Computed values

Calculations on Co adatom on a free-standing 1T-HfSe2 monolayer with a nearest-neighbour Se divacancy across the layer, one vacancy in the top and one in the bottom face (at the relaxed adatom position) with r²SCAN+rVV10 (remark: this method missed its lab check) yield a distance from the sheet's mid-plane of 0.95 Å.
With transition-state theory on r²SCAN+rVV10 with PBEsol's prefactor, we obtain for a lone Mo adatom on the Mn-alloyed Ru(0001) surface, with Mn in 25% of top-layer sites (remark: not checked against measurements; the program warned about an electronic state; the added element's arrangement is assumed) a rate per path of hopping in the easiest direction (25 °C) of 2.2e-09 s⁻¹, a rate per path of hopping in the easiest direction (100 °C) of 4e-05 s⁻¹, a rate per path of hopping in the easiest direction (250 °C) of 2.9 s⁻¹ and a rate per path of hopping in the easiest direction (400 °C) of 1500 s⁻¹.
With harmonic transition-state theory on RPBE//rev-vdW-DF2, we obtain for the reaction vtms* → Si(CH3)3* + CH2CH* on Cu(111) (vtms: vinyltrimethylsilane, SiC5H12) a log10 of the backward rate constant in s⁻¹ (300 °C, per site at unit coverages) of 7.2 and a log10 of the reaction probability per collision from the gas (300 °C) of -21.4.
With r²SCAN, we obtain for polar orthorhombic (Pca21) Hf0.5Zr0.5O2 with La on 12.5% of the cation sites, Ge on 6.25% of the cation sites and compensating vacancies on 3.12% of the O sites (stress-free, one quasi-random Hf13Zr13La4Ge2O62 cell, single domain, axis 1 the long one and 3 along the polarization as counted from fluorite) (remark: not checked against measurements) an elastic constant C11 of 280 GPa, an elastic constant C22 of 337 GPa, an elastic constant C33 of 327 GPa, an elastic constant C23 of 121 GPa, an elastic constant C13 of 91 GPa and an elastic constant C12 of 121 GPa.
Calculations on a Ga atom (bonded to 5 O at 1.92 to 2.04 Å) in indium gallium oxide (amorphous, 3 In per 1 Ga) (non-defective cell, melt-quench realization 1) with r²SCAN (remark: such values missed their lab check; a learned potential made the glass) yield a quadrupole coupling C_Q of ⁷¹Ga of 15.9 MHz and a field-gradient asymmetry η of 0.07.
With RPBE on r²SCAN+rVV10 geometries, we obtain for a wurtzite-structured GaN(0001) thin film with titanium-terminated TiB2(0001) top and bottom electrodes shorted together (8-cation-layer film, TiB2 electrodes (AlB2 structure) strained to the film's lattice, monodomain, sharp interfaces) (remark: not checked against measurements; the electrode is strained by up to 5.2%; carriers spilled into the film in r2SCAN+rVV10, so barriers and fields reflect a pinned band edge, not the interface) an out-of-plane electric field in the film (negative if it opposes the polarization) of 5.0 MV/cm.
Calculations on one Kr atom in Si4O5N2 in the amorphous state (in the ring of 6 Si, 1 N and 5 O forming one cell's limiting constriction, whose centre lies 1.96 Å from the nearest atom of the undistorted network, shortest contact 2.61 Å for Kr···O) with rev-vdW-DF2 on r²SCAN+rVV10 geometries (remark: not checked against measurements; a learned potential made the glass) yield a barrier to permeation (highest point of the easiest path through the glass, relative to the free gas) of 2.95 eV and a barrier to diffusion (highest point of the easiest path through the glass, relative to the lowest site) of 3.17 eV.
Calculations on Fe on Al's site in α-Al2O3 [R-3c] (charge +2, 3 unpaired electrons, no free-carrier scattering, 1e20 defects/cm³, averaged over directions) with HSE06 (partly with r²SCAN force constants) + T-matrix and Boltzmann transport (remark: the same calculation in r2SCAN missed its lab check on dopants that give free carriers; the defect's scattering is probably a little low; leaves out scattering by the defect's spin or reorientation) yield a lattice thermal conductivity at 300 K (free paths limited by boundaries to 20 nm) of 11.1 W/(m K), a lattice thermal conductivity at 300 K (free paths limited by boundaries to 100 nm) of 18.1 W/(m K) and a lattice thermal conductivity at 300 K (free paths limited by boundaries to 1000 nm) of 26.7 W/(m K).
Calculations on gaseous P(NMe2) (name: (dimethylamido)phosphorus) with ωB97M-V//ωB97X-D3(BJ) yield a change in the cation's energy on relaxing from the neutral's geometry of -0.08 eV and a change in the anion's energy on relaxing from the neutral's geometry of -0.13 eV.
With a collision-limit estimate on CCSD(T)//PBE0-D3(BJ), we obtain for the gas-phase reaction La(NEtMe)3 → La(NEtMe)2 + NEtMe (remark: not checked against measurements) a log10 of an upper bound on the high-pressure rate constant in s⁻¹ (200 °C) of -16.4, a log10 of an upper bound on the high-pressure rate constant in s⁻¹ (300 °C) of -9.9 and a log10 of an upper bound on the high-pressure rate constant in s⁻¹ (400 °C) of -5.4.
Calculations on the metathesis reaction TaBr5 + SiH2Cl2 → TaBr4Cl + SiH2BrCl in the gas phase with r²SCAN-D4//ωB97X-D3(BJ) (remark: not checked against measurements) yield a reaction enthalpy at 298 K of 1.2 kJ/mol.
Calculations on the reaction [C5H4N]* + Ru(EtCp)2 → EtCp* + [C5H4N]Ru(EtCp)* (Ru(EtCp)2 = bis(ethylcyclopentadienyl)ruthenium) at a full inhibitor layer of pyridine (bound by pyridine → C5H4N* + ½ H2; 4.6 per nm²) on clean (110) facet of Mo (in-plane cell area 1.54 nm²) with r²SCAN+rVV10 (remark: not checked against measurements; from a constrained structure, not a true saddle) yield a transition-state energy (relative to the separated reactants) of 5.54 eV and an activation barrier (from the adsorbed state) of 6.32 eV.
With r²SCAN + T-matrix and Boltzmann transport, we obtain for F at a substitutional site (FSi) in diamond cubic silicon [Fd-3m] (off-centre F configuration, q = +1, n_def = 1 × 10^20 cm^-3, phonon–electron scattering omitted) (remark: this method missed its lab check on dopants that give free carriers; rough, as an atom is too loosely held to be harmonic) a lattice thermal conductivity at 200 K of 58.6 W/(m K), a lattice thermal conductivity at 400 K of 36.9 W/(m K) and a lattice thermal conductivity at 600 K of 28.2 W/(m K).
With binary-encounter-Bethe (BEB) theory on Hartree-Fock orbitals with an ωB97M-V threshold, we obtain for gaseous InMe(nPr) (name: methyl(propyl)indium) (remark: not checked against measurements) a total electron-impact ionization cross section at 8 eV of 0.308 Å², a total electron-impact ionization cross section at 10 eV of 0.863 Å², a total electron-impact ionization cross section at 12 eV of 1.54 Å², a total electron-impact ionization cross section at 15 eV of 3.04 Å², a total electron-impact ionization cross section at 20 eV of 6.45 Å² and a total electron-impact ionization cross section at 30 eV of 11.1 Å².
Calculations on Al on Zn's site at the prismatic stacking fault on (11-20) in ZnO [P63mc] (with a shift of 1/2[1-101], charge +1) with r²SCAN (remark: not checked against measurements) yield a segregation energy (on the site nearest the fault plane, negative if bound) of 0.085 eV and a segregation energy (on the lowest site near the fault, negative if bound) of -0.110 eV.
Calculations on the reaction COH* → OH* + C* on Si-terminated Mo3Si(110) with rev-vdW-DF2 (remark: not checked against measurements) yield a reaction energy (each species adsorbed separately) of -0.41 eV.
Calculations on the abstraction reaction RhCl3 + H → RhCl2 + HCl in the gas phase with ωB97M-V//ωB97X-D3(BJ) (remark: this method missed its lab check on activation energies; a ground state's spin is unsure) yield an activation enthalpy at 298 K (from separated reactants, quartet path) of -155.5 kJ/mol.
With HSE06, we obtain for oxygen interstitial (O_i) in a-InGaZnO4 quenched at a rate of 3 K/ps (at a site where it rests at charge 0 as a peroxide ion, with O bonded to Ga at 2.04 Å, Zn at 2.13 Å, In at 2.27 Å, and O bonded to In at 2.16 Å, In at 2.20 Å, Fermi level at the conduction band minimum, against ½O2) (remark: a learned potential made the glass; not checked against measurements, and a related check on crystals missed; a single hole may be bound too weakly; one site in one model) a formation energy (charge -1) of 0.47 eV.
With scalar-relativistic r²SCAN, we obtain for the isolated neutral Se–W diatomic system (for the lowest-energy unrestricted determinant found) (remark: spin-contaminated, so the true ground state's may differ) a net number of unpaired spins (1.3 Å apart) of 0.00, a net number of unpaired spins (1.4 Å apart) of 0.00, a net number of unpaired spins (1.5 Å apart) of 0.00, a net number of unpaired spins (1.6 Å apart) of 0.00, a net number of unpaired spins (1.8 Å apart) of 0.00 and a net number of unpaired spins (2 Å apart) of 0.00.
Calculations on the reaction CH3C* + O* → CH2C* + OH* on Ir(111) with RPBE//rev-vdW-DF2 (remark: not checked against measurements) yield a reaction energy (each species adsorbed separately) of 0.56 eV.
Calculations on the gas-phase dissociative ionization e⁻ + Sn(CH2Ph)Cl3 → Sn(CH2Ph)Cl2 + Cl⁺ + 2 e⁻ with r²SCAN-D4//ωB97X-D3(BJ) (remark: not checked against measurements) yield a thermochemical threshold energy at 0 K of 16.55 eV.
Calculations on the isolated neutral K–Ti diatomic system (CM-frame energies, classical scattering off the repulsive wall of the lowest electronic state found) with scalar-relativistic ωB97M-V (remark: not checked against measurements) yield a momentum-transfer cross section (at 100 eV) of 3.48 Å², a momentum-transfer cross section (at 300 eV) of 1.96 Å², a momentum-transfer cross section (at 1000 eV) of 0.957 Å² and a momentum-transfer cross section (at 3000 eV) of 0.434 Å².
With B2GP-PLYP-D3(BJ)//ωB97X-D3(BJ), we obtain for the gas-phase ion-pair formation e⁻ + CuCp(CNMe) → CuCp⁺ + CNMe⁻ (as loosely held pieces) + e⁻ (CNMe: methyl isocyanide) (remark: not checked against measurements) a thermochemical threshold energy at 0 K of 10.14 eV.
With optB88-vdW//rev-vdW-DF2, we obtain for Ti(C2H5)Br3* + H* → TiBr3* + C2H6* on Al-terminated Al3Ti(110) (remark: this method puts whole depositions too far uphill; the program warned about an electronic state) a reaction energy (each species adsorbed separately) of -0.32 eV.
Calculations on gaseous BHI2 with PBE0-D3(BJ) yield a B-I distance of 2.10 Å and a B-H distance of 1.19 Å.
With vdW-DF2, we obtain for H adatom on clean Au(111) (coverage of 0.86 nm⁻²) (remark: the real surface's reconstruction is left out) a shortest bond from adsorbate H to surface Au of 1.89 Å.
Calculations on a Si dangling bond (backed by three N) near the interface of SiO2 on Si3N4 (model 2) (2.4 Å from interface 2 on the amorphous Si3N4 side) with HSE06 (remark: one site in one model) yield a net spin moment (charge state -1) of 0.00 μB, a length of the Si atom's shortest bond, to N (charge state -1) of 1.869 Å and an intrinsic atomic orbital (IAO) charge of the Si atom (charge state -1) of 0.57 e.
With HISS, we obtain for a H interstitial defect (H_i) in monoclinic zirconia (total spin moment of 1 μB in the 0 charge state and 0 μB in the -1 charge state, with a metastable structure in the 0 charge state) (remark: one charge is never the lowest (negative U); the host also self-traps holes; such values missed their lab check) a vertical emission energy if radiative (hole capture at charge -1) of 1.38 eV and a vertical photoionization energy (hole release from charge 0) of 5.22 eV.
With PBEsol on r²SCAN geometries, we obtain for the model's 7 O atoms bonded to two Hf and one W in the orthorhombic Hf0.5Zr0.5O2 in a stack of W(001)/o-Hf0.5Zr0.5O2/W(001) heterostructure with excess O at an areal density of 6.0 nm⁻² (remark: atoms' shifts narrowly missed their lab check; one small model of the interface; the stack has a lower, rebuilt form; the shift's zero is unsure by a few tenths of an eV) a mean initial-state O 1s binding-energy shift (relative to the mean line 3 to 5.5 Å from the metal in the orthorhombic Hf0.5Zr0.5O2) of -0.05 eV, a lowest initial-state O 1s binding-energy shift (relative to the mean line 3 to 5.5 Å from the metal in the orthorhombic Hf0.5Zr0.5O2) of -0.19 eV and a highest initial-state O 1s binding-energy shift (relative to the mean line 3 to 5.5 Å from the metal in the orthorhombic Hf0.5Zr0.5O2) of 0.04 eV.
With RPBE//r²SCAN+rVV10, we obtain for the etch step (*NH)3SiF + H2O(g) → (*NH)2SiF(OH) + *NH2 (H2O breaking the Si-N back bond; NH in place of three of the site's O neighbours) on hydroxylated α-cristobalite SiO2(101) surface with a single-silanol density of 4.9 OH/nm² (1.63 nm² slab cell) (remark: r2SCAN+rVV10 missed its lab check on barriers) an activation barrier (from the adsorbed state) of 1.54 eV, a transition-state energy (relative to the separated reactants) of 1.17 eV and a reverse barrier of 0.55 eV.
Calculations on the ligand transfer F* + AlCl(CH3)2 → Cl* + AlF(CH3)2, which hands Cl to a top Hf atom (originally bonded to 6 F) on HfF4 (amorphous) (1.39 nm² slab cell) with HSE06-D3(BJ)//r²SCAN+rVV10 (remark: not checked against measurements; one site of one small amorphous model) yield a reaction energy (from the separated reactants to the separated products) of -0.04 eV, a reaction energy (from the separated reactants to the adsorbed products, before desorption) of -1.48 eV and a desorption energy of the gaseous product of 1.44 eV.
Calculations on an Al-on-Ga substitution (AlGa) in α-gallium oxide [R-3c] with HSE06 (remark: the carriers may be the host's own; a charge may not be stable) yield a highest stable charge of 2 e.